With r2SCAN+rVV10, we obtain for KTcCl3 (C2/c) an average Bader charge of K of 0.87 e, an average Bader charge of Tc of 1.04 e and an average Bader charge of Cl of -0.64 e. Calculations on Mo2NbHf (P4/mmm, no. 123) with r²SCAN yield an average Bader charge of Hf of 1.08 e, an average Bader charge of Nb of 0.53 e and an average Bader charge of Mo of -0.81 e. With r2SCAN+rVV10, we obtain for In2ScKCl6 (R-3, no. 148) an average Bader charge of K of 0.86 e, an average Bader charge of Sc of 2.01 e, an average Bader charge of In of 0.80 e and an average Bader charge of Cl of -0.75 e. With r²SCAN, we obtain for MnAcBaS4 (Cmcm, no. 63) an average Bader charge of Ba of 1.49 e, an average Bader charge of Mn of 1.33 e, an average Bader charge of Ac of 2.12 e and an average Bader charge of S of -1.23 e. With r²SCAN, we obtain for YCo3P2 (C2/m) an average Bader charge of Y of 1.72 e, an average Bader charge of Co of -0.02 e and an average Bader charge of P of -0.83 e. Calculations on LaOF (Pnma, no. 62) with r²SCAN yield an average Bader charge of La of 2.21 e, an average Bader charge of O of -1.38 e and an average Bader charge of F of -0.83 e. With r²SCAN, we obtain for Sn3Rh2Ti3 (P-62m, no. 189) an average Bader charge of Ti of 1.32 e, an average Bader charge of Rh of -1.35 e and an average Bader charge of Sn of -0.42 e. Calculations on RuTh2Se (R-3m, no. 166) with r2SCAN+rVV10 yield an average Bader charge of Th of 1.66 e, an average Bader charge of Ru of -1.98 e and an average Bader charge of Se of -1.33 e. Calculations on Al2Ni7Sc3 (R-3m, no. 166) with r²SCAN yield an average Bader charge of Sc of 1.55 e, an average Bader charge of Ni of -1.11 e and an average Bader charge of Al of 1.56 e. With r²SCAN, we obtain for Zn3PdLa (Cmcm, no. 63) an average Bader charge of La of 1.53 e, an average Bader charge of Pd of -1.03 e and an average Bader charge of Zn of -0.17 e. With r2SCAN+rVV10, we obtain for C18H48GeSi4 (R3, no. 146) an average Bader charge of Ge of 1.02 e, an average Bader charge of Si of 1.63 e, an average Bader charge of C of -0.44 e and an average Bader charge of H of 0.01 e. With r²SCAN, we obtain for AlMg2Sc (Cmcm, no. 63) an average Bader charge of Sc of 1.17 e and an average Bader charge of Al of -3.15 e. With r²SCAN, we obtain for Sr4(BO3)2(O2) (P-1) an average Bader charge of Sr of 1.63 e, an average Bader charge of B of 2.38 e and an average Bader charge of O of -1.41 e. Calculations on Mn2Y3C6 (P63/m, no. 176) with r²SCAN yield an average Bader charge of Y of 1.82 e, an average Bader charge of Mn of 0.65 e and an average Bader charge of C of -1.13 e. Calculations on Pt12Rh3Cr (P4/mmm, no. 123) with r²SCAN yield an average Bader charge of Cr of 1.19 e, an average Bader charge of Rh of 0.28 e and an average Bader charge of Pt of -0.17 e. With r²SCAN, we obtain for Mo4GaSe8 (F-43m, no. 216) an average Bader charge of Ga of 1.05 e, an average Bader charge of Mo of 1.05 e and an average Bader charge of Se of -0.66 e. Calculations on MnK2Br2F2 (I4/mmm, no. 139) with r2SCAN+U yield an average Bader charge of K of 0.85 e, an average Bader charge of Mn of 1.54 e, an average Bader charge of Br of -0.76 e and an average Bader charge of F of -0.86 e. Calculations on La4PdPtI2 (P2/m) with r2SCAN+rVV10 yield an average Bader charge of La of 1.44 e, an average Bader charge of Pd of -1.90 e, an average Bader charge of Pt of -2.20 e and an average Bader charge of I of -0.84 e. With r²SCAN, we obtain for RbK2AgF6 (P21/c) an average Bader charge of Rb of 0.91 e, an average Bader charge of K of 0.90 e, an average Bader charge of Ag of 1.57 e and an average Bader charge of F of -0.71 e. With r²SCAN, we obtain for CuRh2MgB (P4/mmm, no. 123) an average Bader charge of Mg of 1.61 e, an average Bader charge of Rh of -0.74 e, an average Bader charge of Cu of 0.00 e and an average Bader charge of B of -0.13 e. With r2SCAN+rVV10, we obtain for Na2SiSe4 (C2/m, no. 12) an average Bader charge of Na of 0.88 e, an average Bader charge of Si of 2.30 e and an average Bader charge of Se of -1.01 e. Calculations on Cu2CaSi2 (P4/nmm, no. 129) with r²SCAN yield an average Bader charge of Ca of 1.38 e, an average Bader charge of Cu of -0.45 e and an average Bader charge of Si of -0.24 e. Calculations on Eu3Bi2S4F4 (I4/mmm) with r2SCAN+rVV10 yield an average Bader charge of Eu of 1.78 e, an average Bader charge of Bi of 1.19 e, an average Bader charge of S of -1.09 e and an average Bader charge of F of -0.84 e. With r2SCAN+rVV10, we obtain for BiAg4F7 (C2/m, no. 12) an average Bader charge of Ag of 0.75 e, an average Bader charge of Bi of 2.24 e and an average Bader charge of F of -0.75 e.